gas-phase ion-pair formation e⁻ + ScCl2(OtBu) → ScCl(OtBu)⁺ + Cl⁻ + e⁻ | r²SCAN-D4//ωB97X-D3(BJ) (remark: not checked against measurements) | thermochemical threshold energy at 0 K 7.78 eV
a-GaZnO (Ga:Zn = 1:1), Zn atom (bonded to 3 O and 1 H; to 4 O without the defect; 1.66 Å from the defect) at an O vacancy with one H 4.0 Å away (charge -1; as H on metal; the missing O was bonded to 2 Ga and 2 Zn; the metals nearest to the vacant site are Ga at 1.3 Å, Zn at 1.8 Å, Zn at 2.1 Å, Zn at 3.2 Å and Zn at 3.4 Å) | HSE06 on r²SCAN geometries (remark: such values missed their lab check; a learned potential made the glass; metals trap two of the electrons) | quadrupole coupling C_Q of ⁶⁷Zn 25.6 MHz
the aqueous oxidation of the Si-Si bond of Si(OH)3-SiH2OH (a cluster model of silicon) by peracetic acid, 3 further explicit waters, etchant at 1 mol/L, multistep oxidation | ωB97M-V/SMD//B3LYP-D4 (remark: this method missed its lab check; the change with temperature is unreliable; a lower path may exist) | Gibbs energy barrier at 80 °C (largest rise from the reactants or any minimum reached first) 96.7 kJ/mol | log10 of the Eyring rate per bond in s⁻¹ (80 °C, 1 mol/L of etchant) -1.4
a-InZnO (In:Zn = 5:1), O atom (bonded to 4 In at 2.08 to 2.25 Å), quenched, defect-free, sample ID 4 | r²SCAN (remark: such values missed their lab check; a learned potential made the glass) | quadrupole coupling C_Q of ¹⁷O 2.31 MHz | field-gradient asymmetry η 0.68
solid Ta(C5H7N2)5 (C5H7N2 has SMILES Cc1cc(C)[n-]n1), molecular crystal, space group P21/c, Z = 4 in the primitive cell | r²SCAN+rVV10//rev-vdW-DF2 (remark: the same calculation in rev-vdW-DF2 missed its lab check on differences between like compounds) | static sublimation energy (no vibrations) 169.1 kJ/mol | sublimation enthalpy at 298 K (estimated as the static energy minus 2RT) 164.1 kJ/mol
the reactant complex of the gas-phase ligand exchange MoO2(acac)2 + Al(CH3)3 → MoO2(acac)(CH3) + Al(acac)(CH3)2, singlet; acac: acetylacetonate | ωB97X-V | O-Al distance (additional bond between the two reactants) 1.97 Å | O-Al Mayer bond order (additional bond between the two reactants) 0.42 | total Hirshfeld charge on the first reactant's atoms 0.34 e
tetragonal ZrSiO4 (zirconium orthosilicate) (space group I41/amd), defect pair of lanthanum substituting for zirconium and lanthanum substituting for zirconium (La_Zr–La_Zr), charge -1, spin 1/2, about Cs symmetry, nucleus: La with 8 O at 2.29 to 2.53 Å, part of the defect, 2.41 Å from the atom with the most spin | PBEsol on HSE06 geometries | net spin on the atom (in its Voronoi cell) 0.017 electrons
4H-SiC (space group P63mc), B on C's site next to a vacancy of Si, on the hexagonal site of C and the hexagonal site of Si, net spin 0 μB at charge +1 and 1 μB at charge 0 | r²SCAN (remark: one charge is never the lowest (negative U); the same atoms are lower as another defect; the spin is unsure; it has rearranged away from the named sites; the carrier changes its orbital on the way; from an extrapolated curve; such barriers missed their lab check, and real ones can be far lower) | classical capture barrier from the configuration-coordinate curves (electron capture at charge +1) 0.03 eV
O-site F dopant in amorphous InGaZnO (In/Ga/Zn = 1/4/1), avg. over sites | HISS + transition-state theory with r²SCAN prefactors (remark: a learned potential made the glass; not checked against measurements; a lower hop is often missed; one hop doesn't show how mobile it is) | log10 of the lowest-barrier hop's rate per second (charge +1, F moves to another place, at 100 °C) -9.8 | log10 of the lowest-barrier hop's rate per second (charge +1, F moves to another place, at 250 °C) -3.3 | log10 of the lowest-barrier hop's rate per second (charge +1, F moves to another place, at 400 °C) 0.3
otherwise clean GaSb(110), reaction AsH2C(CH3)3(g) + Cl* → AsHC(CH3)3* + HCl(g) (exchange with a surface group; the molecule's H atom bonds to the surface group's Cl atom, and the rest of the molecule stays on the surface) at a surface Ga atom, a neighbouring Sb bears H, 1.58 nm² cell | transition-state theory on ωB97M-V//r²SCAN+rVV10 (remark: not checked against measurements; the products lie above the transition state) | log10 of the rate constant of crossing the barrier in s⁻¹ (from the adsorbed state, 400 °C) 4.4 | log10 of the rate constant of crossing the barrier in s⁻¹ (from the adsorbed state, 550 °C) 6.1 | log10 of the rate constant of crossing the barrier in s⁻¹ (from the adsorbed state, 700 °C) 7.3
Al incorporated in place of trivalent Si (bonded to three O) near the interface between SiO2 and basal-plane 4H-SiC, d = 4.6 Å into a-SiO2 from interface 1, 4H-SiC(0001) Si face / a-SiO2 | r²SCAN (remark: one site in one model; shallow levels aren't counted) | stable charge across the gap of 4H-SiC 0.00 e
defect complex of an oxygen vacancy and an added nitrogen atom near the a-SiO2/a-InGaZnO4 heterointerface (model 2), 2.3 Å deep in a-InGaZnO4, measured from interface 1 | r²SCAN (remark: one site in one model; the glass itself may hold the carrier; the defect moves or rebonds away from this site; includes a wider rearrangement of the stack; an unsure charge correction; the same calculation in HSE06 missed its lab check) | transition level above valence band of amorphous InGaZnO4 (+5/+1) 0.93 eV
CpRh(C2H4)2/purge/O2/purge sequence for thermal Rh ALD on Rh(100), doses: 10 Pa for 2 s then 100 Pa for 10 s, with 5 s purges | a mean-field microkinetic model on r²SCAN+rVV10//rev-vdW-DF2 (worse than guessing on published processes) (remark: this model missed its lab check; the precursor already loosens a ligand as it lands; the model has no sink for the precursor's carbon, so any that stays limits growth; saturation is unsure, as dense layers rebuild the surface; self-limited growth) | net Rh growth per cycle (200 °C) 2.0 atoms/nm² | net Rh growth per cycle (300 °C) 1.9 atoms/nm² | net Rh growth per cycle (400 °C) 2.1 atoms/nm²
an O vacancy with added NH near the interface of amorphous ZrO2 on amorphous Al2O3, 0.1 Å into the amorphous Al2O3 from interface 1 | HSE06 (remark: one site in one model; not checked against measurements) | binding energy (positive if bound) relative to a free NH radical (charge +1 before and after) 4.28 eV | binding energy (positive if bound) relative to a free NH radical (charge 0 before and after) 6.82 eV | binding energy (positive if bound) relative to a free NH radical (Fermi level at the CBM of amorphous ZrO2) 6.41 eV
bare cubic TaN(100), distorted, surface Ta atom (bonded to 5 N, and to 2 C of the adsorbate; 0.7 Å below the adsorbate-free surface's top heavy atom) beside intact adsorbed CoCp2, coverage 0.65 per nm² | RPBE ΔSCF on r²SCAN+rVV10 geometries (remark: its lab check passed, but had no case like this; the thin slab distorts; the surface is metastable, as it has a lower form; partly dissociated, with a bond stretched by over 18%; the slab is probably too thin, so it may be 0.4 eV off) | core-level Ta 4f7/2 binding-energy shift (relative to the substrate's own line) -0.12 eV
monoclinic hafnium dioxide, defect pair of scandium substituting for hafnium and nitrogen substituting for oxygen (Sc_Hf–N_O), charge +1, spin 1/2, on the O site with 3 Hf at a mean 2.08 Å, about C1 symmetry, nucleus: Sc with 6 O at 2.05 to 2.26 Å and 1 N at 2.13 Å, part of the defect, 2.13 Å from the atom with the most spin | r²SCAN on HSE06 geometries | net spin on the atom (in its Voronoi cell) -0.005 electrons
α-cristobalite SiO2(101) slab with 4.9 single Si–OH groups per square nanometer of surface, reaction O-H* + InMe2(dmp) → O-InMe(dmp)* + CH4 (first ligand exchange; dmp = 3-dimethylaminopropyl), in-plane supercell area of 1.63 nm² | rev-vdW-DF2//r²SCAN+rVV10 (remark: not checked against measurements; includes a rearrangement after desorption) | desorption energy of the gaseous product -0.27 eV
amorphous HfO2 between TiN(001) electrodes, O atom (bonded to 2 Hf at 2.03 to 2.17 Å and 1 Ti at 2.15 Å; bonded to the added Ti; 4.3 Å into the amorphous HfO2 from the electrode's outer plane) at Ti on Hf's site (2.1 Å into the amorphous HfO2 from the electrode's outer plane) in a stack | LAK ΔSCF on r²SCAN geometries (remark: atoms' shifts narrowly missed their lab check; one small model of the interface; the stack has a lower, rebuilt form; the shift's zero is unsure by a few tenths of an eV) | core-level O 1s binding-energy shift (relative to the mean line 3 to 5.5 Å from the metal in the amorphous HfO2 without the defect) -0.31 eV
Al(111) (clean surface), surface Al atom (bonded to 8 Al, and to O of the adsorbate; 0.3 Å above the adsorbate-free surface's top heavy atom; one of 2 alike) beside the adsorbed product of the step Cu(acac)2 → Cu(acac)* + acac*, surface concentration Γ = 0.91 nm⁻² | RPBE ΔSCF on r²SCAN+rVV10 geometries (remark: its lab check passed, but had no case like this; the product may have lower forms) | core-level Al 2p3/2 binding energy (from the Fermi level, calibrated to one measured line) 73.15 eV | core-level Al 2p3/2 binding-energy shift (relative to the substrate's own line) 0.51 eV
protonolysis reaction Si(OCH3)4(g) + N2H4(g) → Si(NHNH2)(OCH3)3(g) + CH3OH(g) | ωB97X-D3(BJ) | Si-O distance (reacting bond in the first reactant) 1.63 Å | Si-O Mayer bond order (reacting bond in the first reactant) 1.21 | Hirshfeld charge on the Si in the first reactant 0.55 e | H-N distance (reacting bond in the second reactant) 1.02 Å | H-N Mayer bond order (reacting bond in the second reactant) 0.99
(010)-oriented β-Ga2O3 with a hydroxylated surface (terminal OH: 5.8 × 10¹⁴ cm⁻², bridging OH: 5.8 × 10¹⁴ cm⁻²), C atom (in CH2Ga; bonded to 2 H and Ga, and to Ga of the surface) of the adsorbed product of the step O-GaMe2* → O-Ga(CH2)* + CH4 (earlier: GaMe3 binds at O-H and loses Me as CH4), surface concentration Γ = 0.73 nm⁻² | PBEsol ΔSCF on r²SCAN+rVV10 geometries (remark: not checked against measurements; the product may have lower forms) | core-level C 1s binding-energy shift (relative to C bonded to 3 H and Ga in gaseous GaMe3) -1.32 eV
gas-phase dissociation Ti(OtBu)4⁺ → Ti(OtBu)3 + OtBu⁺ (rearranged) | ωB97M-V//ωB97X-D3(BJ) (remark: not checked against measurements) | dissociation energy at 0 K 1.58 eV
reaction SiF4* → SiF3* + F* on Ru/Si-terminated CsCl-type RuSi(110) precovered with 3.1 Cl per nm², in-plane cell area 0.97 nm² | harmonic transition-state theory on RPBE//rev-vdW-DF2 (remark: DFT didn't follow the whole path) | log10 of the backward rate constant in s⁻¹ (300 °C, per site at unit coverages) 1.9 | log10 of the reaction probability per collision from the gas (300 °C, if the layer doesn't block it) -14.6
Ga-site-doped GaAs (F-43m) with 6.9×10²⁰ Al atoms per cm³ (3.12% of that sublattice), periodically doped with neutral impurities, r2SCAN cell parameters from before doping, excluding SOC | r²SCAN (remark: not checked against measurements) | band velocity relative to the undoped band's (corrected for the array's band folding, conduction band, at the level that one electron per dopant would reach) 0.99 | spectral weight kept by the unfolded band (conduction band, at the level that one electron per dopant would reach) 99 % | share of the band on Al (conduction band, at the level that one electron per dopant would reach) 0.7 % | share of the band on the replaced atom before doping (conduction band, at the level that one electron per dopant would reach) 1.9 %